First-principles data

With MACE-MPA-0 (machine-learned potential), we obtain for NbZrGe (#129) a maximum phonon frequency at Γ (simulation cell) of 262.6 cm^-1.

With AM05, we obtain for CoNiCu (I4mm) a heat of formation of 0.07 eV/atom.

With PBEsol, we obtain for Cu2PtLa (#160) a min. optical phonon freq. at Γ (imag. as negative) of 77.01 cm^-1.

With r2SCAN, we obtain for ordered Sr0.5Ca0.5WO4 (#82) a volumetric mass density of 6.234 g/cc, an average nearest-neighbor distance ⟨dNN⟩ of 1.908 angstrom, a unit-cell parameter a of 5.342 angstrom, a c-axis lattice parameter of 11.63 angstrom and a mean Ca-site bond distance (CN = 8) of 2.498 angstrom.

Calculations on Hf2N2Se (P63/mmc) (+1.5% biaxial strain in the (0001) plane, other dimensions held) with DSH yield a theoretical lowest direct band-gap energy E_dir of 2.854 eV.

With PBEsol, we obtain for L12 SnNi3 (under uniaxial strain of -0.8% in the [001] direction) a DOS within ~0.2 eV of EF of 0.685 states/eV per atom, an avg. Fermi velocity vF of 1.489 10⁵ m/s, a strain energy of 0.424 meV per atom and an applied uniaxial stress (σ > 0 for tension) of -1.403 GPa.

With r2SCAN, we obtain for ordered ZnS0.25Se0.75 (#156) (-1% (0001) biaxial strain) a min. optical phonon freq. at Γ (imag. as negative) of 44.47 cm^-1, a mean high-frequency relative permittivity of 6.070 and a n_avg (long-wavelength limit, mean over directions) of 2.464.

Calculations on ordered Zn0.5Hg0.5Se0.75Te0.25 (#156) with r2SCAN (remark: without LO-TO splitting) yield a highest phonon wavenumber at q = 0 (without LO–TO splitting) of 221 cm^-1.

Calculations on Zn2MgO3 (#71) with PBEsol yield a maximum phonon frequency at Γ (simulation cell) of 568.2 cm^-1.

With HSE06, we obtain for Al3PBiSb (P3m1) an effective mass of electrons of 0.19 m_0.

Calculations on NiTiGe (#62) (+2% axial strain along [010] at fixed cross-section) with r2SCAN yield a strain energy of 4.395 meV per atom and an applied uniaxial stress (σ > 0 for tension) of 5.066 GPa.

Calculations on BiCdBaH (#156) with DD-RSH-CAM yield a theoretical Eg of 0.89 eV.

With PBEsol, we obtain for Ni3Fe2 (#139) a min. optical phonon freq. at Γ (imag. as negative) of 132.2 cm^-1.

With AM05, we obtain for MAX-phase GaTa2C (+2.4% (0001) biaxial strain, out-of-plane dimension fixed) a theoretical Eg of 0.00 eV.

With HSE06, we obtain for CuIr2Mg6 (#164) a min. optical phonon freq. at Γ (imag. as negative) of 49.75 cm^-1.

With r2SCAN, we obtain for AlZn2Mo (#123) a V/N of 14.2 Å^3/atom.